First-principles data

Calculations on one adsorbed Sb atom on an Ti(0001) substrate with GGA-PBEsol (remark: the program warned about an electronic state) yield a minimum adatom–Ti distance in the ground-state adsorption geometry of 2.72 Å, an adsorption height at the most stable site, measured from the clean surface's topmost atom of 1.98 Å and an adatom local spin magnetic moment, magnitude, by Hirshfeld analysis at the energetically most favorable site of 0.01 μ_B.